First-principles data

| Formula | Space group | System | Method | Remark | Result |
|---|---|---|---|---|---|
| (0001) slab in vacuum with 6 cation layers cleaved from bulk wurtzite GaN (space group P6_3mc) | - | (2×2) surface cell of 35 Å², Cl⁻ added to the positive face and H⁺ to the negative face, 4 of each | r2SCAN on r2SCAN+rVV10 geometries | not checked against measurements; the relaxation didn't fully converge; unsure, as the film's gap is nearly or fully closed in r2SCAN+rVV10; includes the effect of the field from its faces' net charge | excess energy per surface area (mean of both faces, relative to the crystal and free HCl at 0 K) 0.174 J/m²; energy relative to the bulk wurtzite (P63mc) phase and free HCl at 0 K 31.7 meV per cation; energy change from the bare film (per pair of charges put on the faces, taking up HCl, negative if favorable) -3.424 eV |
| amorphous In-Zn mixed oxide with a molar In-to-Zn ratio of 2:1 | - | O atom (neighbours Zn at 2.02 Å (which has 4 O), In at 2.15 Å (6 O), Zn at 2.16 Å (4 O), In at 2.26 Å (6 O); 3.03 Å from the defect) at interstitial H (charge -1; as H on metal; nearest metals Zn at 1.6 Å, Zn at 2.2 Å, Zn at 2.7 Å, In at 2.8 Å and Zn at 3.0 Å) | HSE06 on r2SCAN geometries | such values missed their lab check; a learned potential made the glass; usually not the lowest form at this charge; includes a lasting rearrangement of the glass | quadrupole coupling C_Q of ¹⁷O 3.84 MHz; field-gradient asymmetry η 0.44 |
| single interstitial Pt atom in a-InGaZnO4 | - | ground-state site in each structural model, averaged over models | r²SCAN | not checked against measurements; a learned potential made the glass | transition level above valence band (+4/+2) 0.11 eV |
| α-gallium oxide | R-3c | Li replacing Ga | DD-RSH-CAM | the host's gap may be too wide | transition level above valence band (+3/0) 1.65 eV; transition level below conduction band (+3/0) 4.24 eV; transition level above valence band (0/-2) 2.32 eV; transition level below conduction band (0/-2) 3.57 eV |
| mixed adlayer of H2S, SH and H on sphalerite-structure ZnS(110), formed by adsorbing one molecule per top-layer Zn and dissociating a third of the molecules | - | band of the wag of SH2 bonded to Zn (mixed with the rock of SH2 bonded to Zn; the higher in wavenumber of 2 such; 2 modes per cell) at the reacting site before the step S-H* + MoO2Cl2 → S-MoO2Cl* + HCl, A_cell = 1.2 nm² | rev-vdW-DF2 | - | harmonic wavenumber (intensity-weighted mean) 626 cm-1 |
| gaseous Nb(NtBu)F | - | name: (tert-butylimido)fluoroniobium | binary-encounter-Bethe (BEB) theory on G0W0 levels//ωB97X-D3(BJ) | not checked against measurements | peak total electron-impact ionization cross section 20.9 Å²; electron energy at the peak of the ionization cross section 74 eV |
| single hydrogen atom at an oxygen vacancy site in amorphous In-Mg-Zn oxide, cation ratio In:Mg:Zn = 3:1:2 | - | defect charge +1, H bridging In and Mg at 1.78 and 1.93 Å respectively, H to nearest O 2.67 Å | r²SCAN | a learned potential made the glass; this method's wavenumbers just missed their lab check | highest harmonic wavenumber of H 1733 cm-1; Bader charge of H -0.53 e |
| hydroxylated monoclinic ZrO2(-111), with 4.5 bridging OH per nm² | - | Ti atom (in Cl3Ti; bonded to 3 Cl, and to 2 O of the surface) of the adsorbed product of the step O-H* + TiCl4 → O-TiCl3* + HCl, coverage 0.75 per nm² | r2SCAN ΔSCF on r2SCAN+rVV10 geometries | not checked against measurements; the product may have lower forms; less sure for a transition metal in a compound | initial-state part of the Ti 2p3/2 shift (relative to Ti bonded to 4 Cl in gaseous TiCl4) -1.66 eV |
| zircon-type ZrSiO4 | - | N replacing O, total spin moment of 1 μB in the +2 charge state and 0 μB in the +1 charge state, with a metastable structure in the +1 charge state | r²SCAN | one charge is never the lowest (negative U); the same atoms are lower as another defect | mass-weighted displacement ΔQ between the charge states (+2/+1) 1.77 amu^½ Å; largest displacement of an atom between the charge states (+2/+1) 0.12 Å |
| rutile titanium dioxide | P4_2/mnm | W replacing Ti, spin magnetic moments of 0 and 1 μB in charge states +2 and +1, respectively | HISS | depends on the cell's size; from an extrapolated curve; such values missed their lab check | relaxation energy (charge +1, from the geometry of charge +2) 1.11 eV; Huang Rhys factor (charge +1, from the geometry of charge +2) 25 |
| monoclinic hafnium oxide | - | complex of Y replacing Hf and Cu in an interstitial position, charge 0, atom: O with 1 Cu at 1.96 Å, 2 Hf at 2.11 to 2.12 Å and 1 Y at 2.32 Å, 2.0 Å from the defect | r2SCAN ΔSCF | such values missed their lab check | core-level O 1s binding-energy shift (relative to the same site in the perfect crystal) 0.12 eV; core-level O 1s binding-energy shift (relative to the mean over O's sites in the perfect crystal) -0.12 eV; initial-state part of the O 1s shift (relative to the same site in the perfect crystal) 0.30 eV; final-state (screening) part of the O 1s shift (relative to the same site in the perfect crystal) -0.18 eV |
| O-deficient site (V_O) with 2 F added, close to the a-La2O3/a-SiO2 interface | - | at a depth of 1.8 Å in amorphous La2O3 from interface 1 | TASK | one site in one model; includes a wider rearrangement of the stack; involves a charge at which the stack's own anions bond to each other; the same calculation in HSE06 missed its lab check | transition level above valence band of amorphous La2O3 (+2/0) 0.73 eV |
| hexagonal wurtzite Al0.67Sc0.33N(0001) slab between the Ti-terminated (111) surfaces of two TiN electrodes shorted together | - | 8 cation planes thick, ordered alloy with zigzag chains of the rarer cation, rock-salt TiN strained to fit the film, single domain, with Mg in place of all the outermost cations at its top interface, polarized toward the top interface, planes counted from the interface that the polarization points away from | r2SCAN+rVV10 | not checked against measurements; the electrode is strained by up to 5.6%; an interface reacted | density of states at the Fermi level in cation plane 7 0.043 per eV per cation; density of states at the Fermi level in cation plane 8 0.026 per eV per cation |
| gas-phase dissociation BMe2(Me-amd) → BMe2 + Me-amd | - | Me-amd: N,N'-dimethylacetamidinato | PBE0-D3(BJ)//ωB97X-D3(BJ) | not checked against measurements | bond dissociation energy at 0 K 5.02 eV |
| a-InGaZnO4 obtained at a quenching rate of 3 K ps⁻¹ | - | Zn atom (bonded to 4 O; 3.69 Å from the defect) at an O vacancy (charge +2; the missing O was bonded to 2 In and 1 Ga; nearest metals Ga at 2.3 Å, In at 2.5 Å, Zn at 2.6 Å, In at 2.9 Å and Zn at 3.2 Å) | r²SCAN | such values missed their lab check; a learned potential made the glass; includes a lasting rearrangement of the glass | quadrupole coupling C_Q of ⁶⁷Zn 19.3 MHz; field-gradient asymmetry η 0.77 |
| 4-layer MoSe2 slab with the stacking sequence AbA BcB CbC BcB | - | atomic planes listed from the bottom, A/B/C for anions and a/b/c for cations | optB86b-vdW | not checked against measurements; sensitive to the choice of valence shells | interlayer binding energy (per interface) 25.22 meV/Å² |
| cubic ordered InAs0.25P0.75 | P-43m | Ni in an interstitial position, ordered alloy, elemental reference states for all atomic chemical potentials | r2SCAN+rVV10 with HSE06 band edges | a lower state may be missing; not checked against measurements | formation energy with Fermi level in mid gap 1.36 eV; most stable charge with Fermi level in mid gap 0.00 e |
| bilayer of α-In2Se3-type Al2Te3 (fourfold side down) on α-In2Se3-type Al2Te3 (fourfold side up) with its upper layer shifted 5/12 of the cell's long diagonal from AcBbA AbBcA stacking | - | sites lettered from the bottom, anions in capitals, AcBbA BcCaB is at 1/3 | r2SCAN+rVV10 | not checked against measurements | energy relative to AcBbA BcCaB stacking 9.29 meV per unit cell; interlayer spacing between the facing atomic planes 3.655 Å; electrostatic potential step (vacuum above minus below) -8.1 mV |
| hydroxylated α-Al2O3(0001) surface with 15.3 bridging OH groups per nm² | - | ordered monolayer of the aminosilane C15H35NOSi (O-H* + R-SiMe2(NMe2) → O-SiMe2R* + HNMe2, R = 11-hydroxyundecyl) | optB88-vdW on rev-vdW-DF2 geometries | this kind of calculation missed its lab check | packing density with the lowest energy per molecule (out of 2.04, 2.56 and 3.41) 2.04 molecules/nm² |
| GaAs (F-43m) at 6.25% P occupancy of the As site (1.4×10²¹ P atoms per cm³) | - | periodic charge-neutral doping, pristine r2SCAN lattice constants | r²SCAN | not checked against measurements | calculated change in the band gap from the dopants' lattice strain alone 0.059 eV |
| HfSiO4 | I41/amd | Mg on Si's site | DD-RSH-CAM | a further charge may be stable | highest stable charge 2 e; lowest stable charge -2 e |
| single C atom inserted into amorphous W36Si14N50 | - | one supercell, rate-limiting saddle of the lowest-barrier percolating path, N at 1.29 Å and W at 2.18 and 2.28 Å nearby, without ZPE | RPBE on rescaled r2SCAN geometries | not checked against measurements; the glass itself settled at a site, which makes this unsure; the glass itself settled at a saddle, which makes this unsure; a most stable site has a host atom moved to another place, and a lower one may have been missed; for H in metallic glasses such barriers are mostly above the measured ones; a learned potential made the glass | activation energy of diffusion 2.81 eV |
| fluorine substituting for oxygen in amorphous gallium zinc oxide with Ga:Zn = 2:1 | - | O site, d(Ga–O) = 1.89, 1.93, 1.96 Å in the defect-free cell, EF = E_CBM, chemical potentials from ½F2 and ½O2 | DD-PBE0 | a learned potential made the glass; not checked against measurements; one site in one model; includes a lasting rearrangement of the glass | formation energy (charge +1) -0.01 eV |
| interstitial O near the interface of amorphous Al2O3 on amorphous InGa3Zn2O8 | - | 6.9 Å into the amorphous InGa3Zn2O8 from interface 2, bonded to 2 O at charge +2, bonded to 1 Ga + 2 In at charge -2 | TASK | one site in one model; includes a wider rearrangement of the stack; the defect moves or rebonds away from this site; its depth differs with its charge; the same calculation in HSE06 missed its lab check | transition level above valence band of amorphous InGa3Zn2O8 (0/-2) 0.40 eV |
| silicon (001) (clean, 2x1 reconstruction) | - | band of the rock of SiH2 bonded to C and Si (mixed with the motion of the slab's own bonds; one mode per cell) at the reacting site after the step SiH3CH3(g) → SiH2CH3* + H* (at the two atoms of one dimer (bare Si and bare Si)), A_cell = 2.4 nm² | rev-vdW-DF2 | not checked against measurements; the product may have lower forms | infrared intensity (per cell, field normal to the surface) 0.3 km/mol |
| orthorhombic disilicon dinitride oxide | Cmc2_1 | complex of F replacing O and P replacing Si, charge -1, spin 1/2, about C1 symmetry, nucleus: P with 3 N at 1.74 to 2.13 Å and 1 Si at 2.49 Å, part of the defect and with the most spin | HSE | this charge is never the stable one | net spin on the atom (in its Voronoi cell) 0.438 electrons; net s spin on the atom (in its PAW sphere) 0.016 electrons; net p spin on the atom (in its PAW sphere) 0.240 electrons; net d spin on the atom (in its PAW sphere) 0.032 electrons |
| Ga-site-doped GaSb (F-43m) with 2.7×10²⁰ Zn atoms per cm³ (1.56% of that sublattice) | - | periodic dopant array, charge state q = 0, cell fixed to the undoped r2SCAN+rVV10 lattice, no SOC | TASK on r2SCAN geometries | not checked against measurements | number of free holes per dopant 1 |
| bare θ-TaN(0001), ending in Ta | - | surface Ta atom (bonded to 3 N, and to Cl of the adsorbate; level with the adsorbate-free surface's top heavy atom; one of 5 alike) beside reacted HfCl4 (split into Cl2Hf (on Ta) and 2 × Cl (on Ta)), 1.12 nm⁻² coverage | PBEsol ΔSCF on r2SCAN+rVV10 geometries | its lab check passed, but had no case like this; the surface is metastable, as it has a lower form; its calibration, in a metal, may not carry over; other products may be lower | core-level Ta 4f7/2 binding energy (from the Fermi level, calibrated to one measured line) 22.71 eV |
| amorphous In-Zn mixed oxide with a molar In-to-Zn ratio of 5:1 | - | Zn atom (bonded to 4 O at 1.93 to 2.05 Å), defect-free quenched configuration #3 | r²SCAN | such values missed their lab check; a learned potential made the glass | quadrupole coupling C_Q of ⁶⁷Zn 21.2 MHz; field-gradient asymmetry η 0.76 |
| single Na adatom on NH-covered TiN(111) (θ_NH = 1 ML, occupying the next N layer's sites) | - | - | r2SCAN+rVV10 | an idealized termination | distance to the nearest N atom (at its lowest site) 2.31 Å; height above the clean surface's outermost atom (at its lowest site) 0.54 Å; Bader charge (at its lowest site) 0.86 e; magnitude of its Hirshfeld spin moment (at its lowest site) 0.00 μB |
| β-Si3N4(0001) with NH2 and NH coverages of 6.0 and 6.0 nm⁻² | - | band of the rock of CH3 bonded to C (the 2nd highest in wavenumber of 4 such; 4 modes per cell) at the reacting site after the step N-H* + Mo(NtBu)2(NMe2)2 → N-Mo(NtBu)2(NMe2)* + HNMe2, A_cell = 1.5 nm² | r2SCAN+rVV10 | such values missed their lab check in r2SCAN+rVV10; the product may have lower forms | harmonic wavenumber (intensity-weighted mean) 1042 cm-1; harmonic wavenumber with D in place of H 828 cm-1 |
| rutile germanium dioxide | P4_2/mnm | Mn replacing Ge, spin magnetic moments of 3 and 4 μB in charge states 0 and -1, respectively | r²SCAN | this method missed its lab check | transition level above valence band (0/-1) 2.20 eV; transition level below conduction band (0/-1) 0.30 eV |